Simulation summary

Compound	Space group	Theory	Remark	Result
Co1 I2 O3 Sr3	P-6m2, #187	r²SCAN+U	the magnetic order is undecided	site magnetic moment (max.) 2.59 μ_B; magnetic polarization J 0.16 T; energy by which FM order is favored over the best competing order 0.0 meV per magnetic atom
Ge1 Ni2 Si1	P2_1/m, #11	PBE	-	net spin moment 0.00 μB per atom